Simulation summary

We ran PBEsol on HSE06 geometries on interstitial oxygen neighboring an aluminum-for-silicon substitution in beta-silicon nitride (charge +1, spin 1, about C1 symmetry, nucleus: Si with 4 N at 1.72 to 1.74 Å, 3.49 Å from the atom with the most spin) (remark: the isotropic part lacks core polarization) and found that its isotropic ²⁹Si hyperfine coupling a is 7.57 MHz and its axial ²⁹Si hyperfine coupling b (A∥ = a + 2b) is 0.18 MHz.
When MoF6 adsorbed on a full inhibitor layer of (dimethylamino)trimethylsilane (bound by SiMe3(NMe2) + H* → SiC3H9* + C2H7N; 2.7 per nm²) on amorphous Al2O3 with 7.2 OH/nm² (supercell area of 1.11 nm²) is calculated with transition-state theory on r²SCAN+rVV10 (remark: not checked against measurements; one patch of a glass that a learned potential made; the slab has a lower form; with estimated vibrations), the Arrhenius activation energy of molecular desorption (400 °C) is 0.39 eV, the log10 of the prefactor of molecular desorption in s⁻¹ (400 °C) is 15.3, the log10 of the rate constant of molecular desorption in s⁻¹ (250 °C) is 11.5, the log10 of the rate constant of molecular desorption in s⁻¹ (400 °C) is 12.4 and the log10 of the rate constant of molecular desorption in s⁻¹ (550 °C) is 12.9.
We ran PBEsol on r²SCAN+rVV10 geometries on rutile-structured TiO2 with 1 barium substituted for titanium and 1 missing oxygen atom per 12 formula units (stress-free P1 cell, most stable atomic arrangement found, axes from the ideal rutile unit cell (a ≤ b)) (remark: not checked against measurements; the rutile cell is probably only metastable; the rutile cell is partly reconstructed; the rutile cell can't hold a distortion that may lower it) and found that its mean Born effective charge of Ba along a is 3.26 e, its mean Born effective charge of Ba along b is 3.22 e, its mean Born effective charge of Ba along c is 3.01 e, its mean Born effective charge of Ti along a is 5.35 e, its mean Born effective charge of Ti along b is 5.47 e and its mean Born effective charge of Ti along c is 6.43 e.
When HfI4 adsorbed on a full inhibitor layer of aniline (bound by aniline + OH* → C6H6N* + H2O; 4.2 per nm²), less one molecule per cell, on amorphous HfO2 with 6.7 OH/nm² (supercell area of 1.19 nm²) is calculated with optB88-vdW//r²SCAN+rVV10 (remark: not checked against measurements; one patch of a glass that a learned potential made), the molecular adsorption energy (negative if bound) is -0.87 eV.
When (dimethylamino)dimethyl(octyl)silane adsorbed on Ru (0001), bare (1.57 nm² supercell, gas pressure 10 Pa) is calculated with transition-state theory on r²SCAN+rVV10 (remark: crowded by its periodic images), the log10 of the equilibrium fractional coverage by the intact molecule, ignoring reactions (250 °C) is 0.0.
We ran ωB97M-V//PBE0-D3(BJ) on the gas-phase reaction GeF2Cl2 → GeF2Cl + Cl and found that its bond dissociation enthalpy at 298 K is 380.9 kJ/mol, its Gibbs energy of reaction at 298 K and 1 bar is 337 kJ/mol, its Gibbs energy of reaction at 500 K and 1 bar is 308 kJ/mol and its Gibbs energy of reaction at 700 K and 1 bar is 278 kJ/mol.
We ran RPBE on D022 vanadium trialuminide (Strukturbericht D0_22) (remark: not checked against measurements) and found that its squared Drude plasma energy (along a) is 1.17 eV² and its squared Drude plasma energy (along c) is 1.80 eV².
We ran r²SCAN+rVV10//rev-vdW-DF2 on MoCl2 adsorbed on N-precovered Mo(110) with 7.1 N atoms per nm² (A = 1.12 nm²) (remark: the same calculation in rev-vdW-DF2 missed its lab check on clean surfaces; the layer rearranges into a higher form than its reference, and a lower one may exist) and found that its formation energy (against Mo(s), HCl(g) and H2(g)) is -2.32 eV and its change in adsorption energy from the clean surface (positive if weaker) is 0.77 eV.
We ran HSE on a substitutional fluorine impurity (F_O) in amorphous In-Ga-Zn-O of composition In:Ga:Zn = 10:1:1 (O site, original bond lengths 1.86 Å (Ga) and 2.18, 2.24, 2.28 Å (In), Fermi energy at the CBM, relative to ½F2 and ½O2) (remark: a learned potential made the glass; not checked against measurements; one site in one model; includes a lasting rearrangement of the glass) and found that its formation energy (charge +1) is -1.16 eV.
When the Si-terminated (210) surface of TiSi (indexed with b < c < a) with a layer of adsorbed F atoms (A = 0.97 nm²) is calculated with r²SCAN+rVV10//rev-vdW-DF2 (remark: not checked against measurements; lies above a mixture of thinner and denser layers in rev-vdW-DF2), the mean formation energy per adsorbate (6.2 per nm², against F2(g)) is -4.08 eV, the mean formation energy per adsorbate (8.2 per nm², against F2(g)) is -4.02 eV, the mean formation energy per adsorbate (10.3 per nm², against F2(g)) is -3.98 eV and the mean formation energy per adsorbate (12.3 per nm², against F2(g)) is -3.97 eV.
When a freestanding 0.71-nm-thick (110)-oriented thin film of copper dialuminide (CuAl2) [I4/mcm, #140] (slab of 7 atomic planes cleaved to leave Al 0.77 Å above the underlying Cu plane on each face, conduction along [001] at 300 K) is calculated with PBEsol on rescaled r²SCAN geometries (remark: not checked against measurements), the ballistic conductance per width is 9.11 G₀/nm, the ballistic conductance per cross-sectional area is 0.996 ×10¹⁵ S/m², the ratio to the bulk's ballistic conductance per area is 0.871 and the ratio to the bulk's conductivity (at the same constant relaxation time) is 0.720.
We ran HSE on a vacant silicon site neighboring a magnesium-for-silicon substitution in 4H-silicon carbide [P6_3mc, #186] (4H polytype, charge +1, spin 3/2, on the quasi-cubic site of Si and the quasi-cubic site of Si, about C1 symmetry, nucleus: Si with 4 C at 1.84 to 1.89 Å, 1.84 Å from the atom with the most spin) (remark: a state with opposed spins is lower; the ground state is unsure; the isotropic part lacks core polarization) and found that its principal ²⁹Si hyperfine value (smallest in size) is 11.5 MHz, its principal ²⁹Si hyperfine value (middle in size) is 11.9 MHz and its principal ²⁹Si hyperfine value (largest in size) is 12.5 MHz.
When random substitution of iridium by aluminum in IrAl3 [P6_3/mmc, #194] (6.2 defects per 100 lattice sites, i.e. 25% of the Ir sublattice) is calculated with GGA-PBEsol (remark: the perfect host distorts too; the lattice partly rebuilt itself on relaxing; a cell changed shape, which a film might not allow), the density of states at the Fermi level is 0.29 states/(eV atom).
When the gas-phase dissociation MoCl3Br2⁻ → MoCl2Br2⁻ + Cl is calculated with ωB97M-V//ωB97X-D3(BJ) (remark: not checked against measurements), the dissociation energy at 0 K is 3.13 eV.
When the etch step CH3Cl(g) → CH3 (on 1 O) + Cl (on 2 Zn) (CH3Cl breaking its C-Cl bond) on adsorbate-free wurtzite-type ZnO(10-10) (in-plane cell area of 1.34 nm²) is calculated with HSE06-D3(BJ)//r²SCAN+rVV10 (remark: not checked against measurements), the adsorption energy before reaction (negative if bound) is -0.74 eV and the reaction energy (from the separated reactants to the product) is -1.59 eV.
When randomly distributed Ru vacancies in ruthenium aluminide (RuAl) [Pm-3m, #221] (2.8 defects per 100 lattice sites, i.e. 6% of the Ru sublattice) is calculated with LDA on PBEsol geometries, the density of states at the Fermi level is 0.79 states/(eV atom).
When Cl substituting for Ni at the coincidence interface of NiAl(110) with bcc Ta(110) (A = 0.70 nm² per solute, coincidence lattice of 2:3 surface meshes, azimuthal rotation 0°, Ta strained by 0.1% and 0.1%) is calculated with GGA-PBEsol (remark: the same calculation in r2SCAN missed its lab check; an idealized interface, with no sites tried inside the Ta; the conductor would break within itself first), the Rice-Wang change in the work of separation per solute atom (negative if embrittling) (solute on the NiAl fracture surface) is -2.61 eV.
We ran r²SCAN on a vacant titanium site in TiAl2 [Cmmm, #65] (in the setting with a < b) (remark: not checked against measurements; uses lower magnetic states in which it wasn't relaxed) and found that its migration volume (along a) is 4.4 Å³, its Vineyard attempt frequency (along a) is 47 THz and its magnitude of the saddle's imaginary frequency (along a) is 3.8 THz.
We ran a collision-limit estimate on ωB97M-V//PBE0-D3(BJ) on the gas-phase reaction BCl2(NCO) → BCl2 + NCO (remark: not checked against measurements) and found that its log10 of an upper bound on the high-pressure rate constant in s⁻¹ (200 °C) is -43.1, its log10 of an upper bound on the high-pressure rate constant in s⁻¹ (300 °C) is -32.3 and its log10 of an upper bound on the high-pressure rate constant in s⁻¹ (400 °C) is -24.8.
We ran ωB97X-D3(BJ) on gaseous SnCl3(OMe)⁻ (doublet, anion of: trichloro(methoxo)tin) and found that its shortest Sn-Cl distance (center to ligand) is 2.440 Å, its longest Sn-Cl distance (center to ligand) is 2.504 Å, its Sn-O distance is 1.979 Å, its smallest Cl-Sn-Cl angle is 108 degrees, its largest Cl-Sn-Cl angle is 137 degrees and its smallest Cl-Sn-O angle is 93 degrees.
When an O atom (bonded to 2 In and 1 Ga at 1.86 to 2.14 Å) in amorphous mixed oxide of indium, gallium and zinc in the atomic proportions 2:1:1 (defect-free, melt-quenched sample 4) is calculated with HSE06 on r²SCAN geometries (remark: such values missed their lab check; a learned potential made the glass), the quadrupole coupling C_Q of ¹⁷O is 5.83 MHz.
When a nitrogen-for-oxygen substitution in alpha-quartz silica [P3_221, #154] is calculated with HSE (remark: not checked against measurements), the highest stable charge is 1 e and the lowest stable charge is -1 e.
We ran LDA on polar orthorhombic HfO2 (space group Pca2_1) with 6.25% of the cations replaced by Y and 6.25% by Nb (fully relaxed (zero stress), one Hf28Y2Nb2O64 SQS realization, single ferroelectric domain, Voigt axes 1 ∥ long lattice vector and 3 ∥ P counted from fluorite) (remark: not checked against measurements) and found that its elastic constant C11 is 415 GPa, its elastic constant C22 is 408 GPa, its elastic constant C33 is 390 GPa, its elastic constant C23 is 138 GPa, its elastic constant C13 is 132 GPa and its elastic constant C12 is 168 GPa.
We ran PBEsol (partly with r²SCAN force constants) + T-matrix and Boltzmann transport on a bromine-for-nitrogen substitution in gallium nitride (GaN) (q = +2, defect density 1×10²⁰ cm⁻³, without phonon-carrier scattering, orientational average) (remark: the same calculation in r2SCAN missed its lab check on dopants that give free carriers; the defect's scattering is probably a little low) and found that its reduction of the lattice thermal conductivity at 300 K is 59 % and its added thermal resistivity at 300 K is 6.3 m K/kW.
We ran HSE06 (partly with r²SCAN force constants) + T-matrix and Boltzmann transport on a fluorine-for-phosphorus substitution in gallium phosphide (GaP) (1×10²⁰ cm⁻³ neutral defects, fluorine relaxed off-site into a vacancy–interstitial-like configuration) (remark: the same calculation in r2SCAN missed its lab check) and found that its reduction of the lattice thermal conductivity at 300 K is 70 % and its added thermal resistivity at 300 K is 21 m K/kW.
When a free-standing (-111) film of 2 cation layers cut from monoclinic (P21/c) ZrO2 (with 4 × (O replaced by 2 F) on each face per 44 Å² cell) is calculated with r²SCAN+rVV10 (remark: not checked against measurements; it may have no barrier to the lower form; only metastable), the mean cation Bader charge in cation layer 1 (counted from the face with the higher vacuum level) is 2.75 e and the mean cation Bader charge in cation layer 2 (counted from the face with the higher vacuum level) is 2.75 e.
We ran HSE06 (relaxed in HSE06) + transition-state theory with r²SCAN prefactors on interstitial H in amorphous InGaZnO4 (cooling rate of 270 × 10¹² K/s) (mean across sites) (remark: a learned potential made the glass; not checked against measurements; in r2SCAN it would probably ionise first at some sites) and found that its log10 of the lowest-barrier hop's rate per second (charge -1, H moves among the metals, at 100 °C) is 2.0, its log10 of the lowest-barrier hop's rate per second (charge -1, H moves among the metals, at 250 °C) is 5.2 and its log10 of the lowest-barrier hop's rate per second (charge -1, H moves among the metals, at 400 °C) is 7.0.
When SnPtSr [Pnma, #62] (r2SCAN-optimized geometry with lattice parameters b < a < c) is calculated with LAK, the ballistic conductance per area (across the (001) plane) is 0.311 ×10¹⁵ S/m², the ballistic conductance per area (across the (100) plane) is 0.253 ×10¹⁵ S/m², the ballistic conductance per area (across the (010) plane) is 0.347 ×10¹⁵ S/m², the ballistic conductance per area (across the (110) plane) is 0.325 ×10¹⁵ S/m², the ballistic conductance per area (across the (101) plane) is 0.299 ×10¹⁵ S/m² and the ballistic conductance per area (across the (011) plane) is 0.353 ×10¹⁵ S/m².
When gaseous PMe2(OSiMe3) (name: dimethyl(trimethylsiloxy)phosphine) is calculated with binary-encounter-Bethe (BEB) theory on Hartree-Fock orbitals with an ωB97M-V threshold (remark: not checked against measurements), the electron-impact ionization rate coefficient (Maxwellian electrons, kT = 2 eV) is 5.9e-16 m³/s, the electron-impact ionization rate coefficient (Maxwellian electrons, kT = 3 eV) is 4.3e-15 m³/s, the electron-impact ionization rate coefficient (Maxwellian electrons, kT = 5 eV) is 2.8e-14 m³/s and the electron-impact ionization rate coefficient (Maxwellian electrons, kT = 10 eV) is 1.5e-13 m³/s.
When the reaction CH3C(CH2)NCHCNC* → CH3C(CH2)NCHC* + CN* on Ni-terminated δ-Ni2Si(100) (axes b < a < c) is calculated with harmonic transition-state theory on optB88-vdW//rev-vdW-DF2 (remark: the same calculation in rev-vdW-DF2 missed its lab check on barriers), the log10 of the forward rate constant in s⁻¹ (200 °C) is 4.9, the log10 of the forward rate constant in s⁻¹ (300 °C) is 6.4 and the log10 of the forward rate constant in s⁻¹ (400 °C) is 7.4.
We ran r²SCAN+rVV10 on monoclinic (P21/c) Hf0.5Zr0.5O2 (clamped to the polar phase's (101) plane at +2% biaxial strain, in its own lowest orientation, one quasi-random Hf16Zr16O64 cell) and found that its monoclinic angle is 94.6 degrees, its volume per cation site is 32.79 Å³ and its mean in-plane stress (positive if tensile) is -10.9 GPa.
We ran B2GP-PLYP-D3(BJ)//ωB97X-D3(BJ) on the gas-phase DEA reaction BH2I + e⁻ → BH2⁻ + I (remark: not checked against measurements; a ground state's spin is unsure) and found that its thermochemical threshold energy at 0 K is 3.48 eV.